First-principles data

Calculations on orthorhombic TaRhGa [Pnma, No. 62] with r2SCAN yield an E_f of -0.48 eV per atom.

With r2SCAN+rVV10, we obtain for trigonal MgHgSeS(11-20) surface [P3m1, No. 156] a surface energy γ of 0.46 J m-2.

With r2SCAN+rVV10, we obtain for triclinic NaDyCl4 [P-1, No. 2] an E_f of -2.53 eV per atom.

Calculations on orthorhombic MoNi2Rh [Pmm2, No. 25] with r2SCAN yield a phonon-limited resistivity at 300 K along the most conductive direction (r2SCAN, with any spin-orbit correction) of 27.28 μΩ cm.

Calculations on monoclinic CaCu2V2O8 [P21/c, No. 14] with r2SCAN+U yield a mean free path at which the normalized cumulative κph reaches 0.5 at 300 K in r²SCAN+U BTE calculations of 14.9 nm and a r2SCAN+U BTE 4ph share of heat-carrying phonon scattering at T = 300 K of 17.0 %.

Calculations on trigonal RbSbTeO6 [P312, No. 149] with Boltzmann equation in r2SCAN yield an off-diagonal fraction κOD/κL at 300 K (BTE, r2SCAN) of 1.82 %, a κph anisotropy ratio (max/min, 300 K, r2SCAN-BTE) of 7.39, a lowest principal lattice thermal conductivity at 300 K from the phonon Boltzmann equation with r2SCAN force constants of 1.17 W/m-K, an average phonon linewidth-to-frequency ratio at 300 K from the Boltzmann transport equation with r2SCAN of 1.05 % and a directionally averaged lattice contribution to the thermal conductivity at 300 K (DFT, r2SCAN) of 6.17 W/m-K.

Calculations on orthorhombic RbAs [P212121, No. 19] with phonons at Γ and the response to a field (r2SCAN+rVV10) yield a static relative permittivity supplied to AMSET of 9.8 and an effective phonon energy for polar optical scattering of 12 meV.

With r2SCAN+rVV10, we obtain for orthorhombic LiPd2Ag3 [Cmmm, No. 65] a shear elastic modulus of 38 GPa and a Young's modulus (Y) of 102 GPa.

Calculations on monoclinic BiInS3 [P21/m, No. 11] (temperature: 600, bands: hse06, carriers: electrons, doping: 19) with AMSET without the carriers' screening of phonons (r2SCAN's bands fitted to HSE06's, without spin-orbit coupling) yield an AMSET electron drift mobility at T = 600 K of 24 cm2/V·s, an AMSET-calculated n-type mobility at 600 K along the axis with the second-highest mobility of 17 cm2/V·s, a POP share of the total electron scattering rate at 600 K (pure crystal) of 97 %, a polar optical phonon scattering rate of electrons in the pure crystal at 600 K of 190.0 per ps, a μe (n = 10¹⁹ cm⁻³, 600 K, AMSET) of 22 cm2/V·s and an n-type electrical conductivity from AMSET at a carrier density of 10¹⁹ cm⁻³ and T = 600 K of 35 S/cm.

Calculations on hexagonal GdZrB4 [P6/mmm, No. 191] with time-dependent r2SCAN yield a main EELS peak energy (TDDFT) of 19.9 eV.

With r2SCANh, we obtain for orthorhombic CaB2O4 [Pbcn, No. 60] a high-frequency dielectric constant of 2.66, a minimum optical phonon frequency at q = 0 of 76 cm^-1 and a frequency of the highest optical mode at the Γ point (LO–TO splitting included) of 1624 cm^-1.

With r2SCAN+U, we obtain for orthorhombic KNaMnO2 [Cccm, No. 66] a maximum on-site magnetic moment of 3.92 μ_B, a magnetization of 0.00 T and a ferromagnetic stabilization energy relative to the lowest competing magnetic order of -124 meV per magnetic atom.

Calculations on cubic Ca3Ir4Ge4 [I-43m, No. 217] with r2SCAN yield a mean atomic volume of 19.8 Å3/atom.

With r2SCAN+rVV10, we obtain for cubic LaPd3Se4 [Pm-3n, No. 223] a middle principal plasma frequency normalised by the highest of 1, a flat-surface solar absorptance of 61 %, a daylight transmittance at a film thickness of 10 nm of 34 %, a plasmonic quality factor −ε1/ε2 at 633 nm of 0.00, a reflectance R at λ = 633 nm of 42 % and a reflectance contrast between polarisations at 633 nm of 0 points.

With r2SCAN+rVV10, we obtain for monoclinic NaSbS2(100) surface [C2/m, No. 12] an ionization energy of 4.87 eV.

With r2SCAN, we obtain for the (311) surface of double perovskite Sr2AlTaO6 [Fm-3m] an ionization energy of 5.15 eV.

With r2SCAN, we obtain for tetragonal ScTi4N5 [I4/m, No. 87] a bulk modulus B of 278 GPa.

With r2SCAN+U, we obtain for monoclinic Dy2NiReO6 [P21/c, No. 14] an E_f of -2.76 eV per atom.

With r2SCAN, we obtain for rhombohedral LiCa4In3 [R32, No. 155] a shear elastic modulus of 24 GPa and a Young's modulus (Y) of 59 GPa.

Calculations on rhombohedral Cu3TaTe3S(10-11) surface [R3m, No. 160] with r2SCAN+rVV10 yield a surface energy γ of 0.56 J m-2.

Calculations on hexagonal Nb3AlC2 [P63/mmc, No. 194] with r2SCAN, for the best-conducting or the mean polarisation (remark: above a zero of ε1 at 0.36 eV that is too damped to count) yield an Epl of the lowest plasmon mode (best-conducting or average polarization) of 21.89 eV.

With r2SCAN, we obtain for rhombohedral Na5Ag2Tl5(11-26) surface [R-3m, No. 166] a surface energy γ of 0.40 J m-2.

With r2SCAN, we obtain for orthorhombic NbPd2(015) surface [Immm, No. 71] a surface energy γ of 2.23 J m-2.

Calculations on double perovskite Ba2MgWO6 [Fm-3m] with r2SCAN yield an aa component of the lattice thermal conductivity tensor at 300 K (BTE with r2SCAN force constants) of 7.60 W/m-K, a b-axis κl at T = 300 K obtained by solving the BTE with the r²SCAN functional of 7.60 W/m-K, a κL,c(300 K) from DFT (r2SCAN) + phonon BTE of 7.60 W/m-K, a Λ at κ_cum/κL = 0.5 (r2SCAN phonon BTE, 300 K) of 37.9 nm, a direction-averaged phonon thermal conductivity of the isotopically pure crystal at 300 K from the Boltzmann transport equation with r2SCAN of 7.68 W/m-K and a four-phonon (4ph) share of scattering among the phonons responsible for heat transport at 300 K from the Peierls–Boltzmann equation in r2SCAN of 6.4 %.